DFT results

| compound | symmetry | functional | calculated band gap with spin-orbit coupling [eV] |
|---|---|---|---|
| La3Ni2Sn2 | #71 | DFT-r2SCAN | 0.00 |
| InGa2Te4 | #121 | r2SCAN+rVV10 | 0.00 |
| Y2Rh2Sn | C2/c | DFT-r2SCAN | 0.00 |
| K6ReP4 | #186 | r2SCAN+rVV10 | 0.00 |
| TaAu3Zn2 | #123 | DFT-r2SCAN | 0.00 |
| RbCePdTe3 | #11 | r2SCAN+rVV10 | 0.00 |
| K4ThPu3S8 | #166 | r2SCAN+rVV10 | 0.00 |
| CaIn2SnBi2 | #26 | r2SCAN+rVV10 | 0.00 |